First-principles data

[r2SCAN+rVV10] GaMe3 adsorbed on hydroxylated hexagonal La2O3(0001), with 10.0 OH per nm², coverage 0.83 per nm², intact (remark: one of several forms of this termination; the surface is metastable, as it has a lower form; a bond of the surface opens): shortest interfacial Ga-O bond, adsorbate Ga to substrate O = 1.99 Å, largest adsorption-induced change in Ga-C bond length = 0.042 Å
[transition-state theory on HSE06-D3(BJ)//r2SCAN+rVV10] amorphous SiO2 with 4.1 OH per 100 Å² of surface, reaction O-[C4H12NSi]* + Ru(EtCp)(dmpd) → O-Ru(EtCp)* + [C4H12NSi]dmpd (Ru(EtCp)(dmpd) = (2,4-dimethylpentadienyl)(ethylcyclopentadienyl)ruthenium) at a full inhibitor layer of bis(dimethylamino)dimethylsilane (bound by SiMe2(NMe2)2 + H* → SiC4H12N* + C2H7N; 2.1 per nm²), at a gas pressure of 10 Pa, in a 1.45 nm² simulation cell (remark: not checked against measurements; from a constrained structure, not a true saddle; one patch of a glass that a learned potential made; the final products' energy is unknown; the slab has a lower form; with estimated vibrations): log10(r_net / s⁻¹) per site at 150 °C, competing reactions neglected = -42.7, log10(r_net / s⁻¹) per site at 250 °C, competing reactions neglected = -34.8, log10(r_net / s⁻¹) per site at 350 °C, competing reactions neglected = -29.5
[ωB97M-V//ωB97X-D3(BJ)] the gas-phase dissociation GeBr2I2⁺ → GeBrI2 + Br⁺ (remark: not checked against measurements): 0 K dissociation energy = 5.18 eV
[scalar-relativistic PBE0] an isolated pair of neutral Br and Hg atoms, lowest electronic state found, relative to the separate atoms (remark: not checked against measurements): interaction energy at a separation of 0.35 Å = 9573.9 eV, interaction energy at a separation of 0.4 Å = 6608.7 eV, interaction energy at a separation of 0.45 Å = 4662.8 eV, interaction energy at a separation of 0.5 Å = 3317.9 eV, interaction energy at a separation of 0.6 Å = 1770.3 eV, interaction energy at a separation of 0.7 Å = 1024.6 eV
[r2SCAN+rVV10 on rev-vdW-DF2 geometries] (100)-oriented silicon (2x1 reconstruction, each dimer atom passivated by one hydrogen atom), ordered monolayer of the alkene C13H26 (Si-H* + R-CH=CH2 → Si-CH2CH2R*, R = undecyl), packing density 3.38 molecules/nm², 2 per supercell (remark: this kind of calculation missed its lab check; such changes were mostly too negative): work function shift ΔΦ on coating (vacuum-level step, excluding band bending) = -0.62 eV
[HSE06] near-interfacial V_O defect with one H atom added, a-HfO2 on a-In2O3, 0.6 angstroms inside the In2O3 (amorphous) from interface 1 (remark: one site in one model; a lower structure may be missing; the passivant doesn't stay bonded at the defect; includes a wider rearrangement of the stack; not checked against measurements): energy required to remove the H atom to a free atom, with the Fermi level at the VBM of amorphous In2O3 = 6.36 eV, binding energy of H relative to a free H atom (positive if bound), Fermi level at midgap of amorphous In2O3 = 5.35 eV, energy required to remove the H atom to a free atom, with the Fermi level at the CBM of amorphous In2O3 = 4.33 eV
[HISS] baddeleyite-type HfO2, selenium replacing oxygen, oxygen site having 3 hafnium neighbours, mean distance 2.08 Å, excess of spin-up over spin-down worth 0 μB at charge +2 and 1 μB at charge +1 (remark: it has rearranged away from the named sites; one charge is never the lowest (negative U); such values missed their lab check): emission FWHM at 0 K for electron capture in charge state +2 = 0.61 eV
[r2SCAN+rVV10] initially adsorbate-free (10-10) face of β-Si3N4 following replacement of nitrogen by oxygen (2 N out and 3 O in per event, 6.0 events/nm²), 1.32 nm² surface cell (remark: the slab may be too thin): valence band maximum of the slab's upper half relative to vacuum = -6.85 eV, local LUMO energy in the slab's upper half (vacuum level as zero) = -1.69 eV